trigonal Sn3SeTe2 [P-3m1] (-1% uniaxial strain along [0001]) was studied in LAK, where its energy relative to the unstrained cell equals 0.498 meV/atom and its uniaxial stress, positive in tension equals -0.472 GPa.
monoclinic Ga8AsP3Sb4 [C2] was studied in PBEsol, where its electron effective mass equals 0.04 m_e.
Within CAM-B3LYP, monoclinic Sr3MoO6 [C2/m] (at 10 GPa) is found to have an onset of strong absorption (10 per μm) of 7.358 eV, a reflectance at 589 nm of 9.453 %, a refractive index at 589 nm of 1.888, an extinction coefficient at 589 nm of 0.000, a refractive index at 193 nm of 2.231 and an extinction coefficient at 193 nm of 0.000.
rhombohedral BeCu4S5 [R3m] (+1% biaxial strain in the (11-20) plane, other dimensions held) was studied in MACE-MPA-0 (machine-learned potential), where its energy relative to the unstrained cell equals 1.871 meV/atom and its mean in-plane stress, positive in tension equals 1.704 GPa.
Within r2SCAN, tetragonal Pb2PtO2F2 [I4/mmm] is found to have a density of 10.20 g/cm³, a mean distance to the nearest neighbour of 2.327 Å, a lattice constant a of 4.089 Å, a lattice constant c of 13.24 Å and a mean distance from the Pb site to its 8 nearest neighbours of 2.633 Å.
tetragonal CuPN2 [I-42d] (+1.6% biaxial strain in the (100) plane) was studied in HSE06, where its electron effective mass equals 0.38 m_e.
Within PBEsol, cubic Ti3GaC [Pm-3m] is found to have a formation energy of -0.7 eV/atom.
Within r2SCAN, monoclinic Zr4Mo4SiGe3 [Pm] is found to have a formation energy of -0.7 eV/atom.
Sn2Te [P63/mmc] was studied in LDA (VWN) (remark: doubtful), where its density of states within about 0.2 eV of the Fermi level equals 0.610 states/eV per atom.
Within r2SCAN+D3(BJ), monoclinic HfSn2Te6 [C2/m] is found to have a shortest distance from Sn to its first shell of neighbours of 2.918 Å and a longest distance from Sn to its first shell of neighbours of 3.029 Å.
orthorhombic Ba2AgAuIn [Imm2] (+2.4% uniaxial strain along [010], other dimensions held) was studied in r2SCAN, where its density of states within about 0.2 eV of the Fermi level equals 0.659 states/eV per atom, its energy relative to the unstrained cell equals 2.554 meV/atom and its uniaxial stress, positive in tension equals 1.221 GPa.
trigonal Mo5RhPt2 [P3m1] (on the lattice of Ru5RhPt2) was studied in r2SCAN, where its density of states within about 0.2 eV of the Fermi level equals 0.819 states/eV per atom.
rhombohedral Cd4Zn3S6Se [R3m] was studied in PET-OMat-S+D3(BJ) (machine-learned potential) (remark: without LO-TO splitting), where its highest zone-center phonon equals 332 cm-1.
cubic Cd3SbBr3 [Pm-3m] (-3.6% biaxial strain in the (111) plane) was studied in r2SCAN, where its calculated band gap equals 0.0 eV.
Within r2SCAN, monoclinic NbVO5 [Cc] (+3% uniaxial strain along [010]) is found to have a hole mass (harmonic mean over directions) of 2.242 m_e, an energy relative to the unstrained cell of 4.566 meV/atom and a uniaxial stress, positive in tension of 4.649 GPa.
Within r2SCAN, hexagonal VRuGa [P63/mmc] (on the lattice of VNiGa) is found to have a bulk modulus of 308 GPa.
Within r2SCAN, Ir5GaAl4 [P4/mmm] (+1.5% shear strain between [110] and [001]) is found to have a density of states within about 0.2 eV of the Fermi level of 0.272 states/eV per atom, an energy relative to the unstrained cell of 1.226 meV/atom and a shear stress of 1.938 GPa.
hexagonal AgCu5 [P-62m] was studied in TM, where its calculated band gap equals 0.0 eV.
A sheet of Sb2SeS2 was studied in r2SCAN, where its hole mass (harmonic mean over directions) equals 0.786 m_e.
tetragonal ordered PbSe0.5S0.5 [P4/mmm] (+4.5% shear strain between [001] and [110]) was studied in HSE06, where its mean distance to the nearest neighbour equals 3.037 Å, its shortest distance from Pb to its first shell of neighbours equals 3.037 Å and its longest distance from Pb to its first shell of neighbours equals 3.039 Å.
Within WC, tetragonal ScSb2O4Cl [P4/mmm] is found to have a calculated band gap of 0.9 eV.
Within SCAN+rVV10, VPt3Se6Te2 [P3m1] is found to have a spin polarisation near the Fermi level of 53.32 % and a largest spin moment on one atom of 1.921 μB.
LiCuIn2Se4 [I-42m] was studied in MACE-MPA-0 (machine-learned potential) (remark: without LO-TO splitting), where its highest zone-center phonon equals 344 cm-1.
tetragonal Zr2RuGe2 [P4/mbm] (+0.5% uniaxial strain along [110]) was studied in MACE-MPA-0 (machine-learned potential) (remark: doubtful: it relaxed to a cell whose proportions differ from the given one's by over 8%), where its energy relative to the unstrained cell equals 0.248 meV/atom and its uniaxial stress, positive in tension equals 0.910 GPa.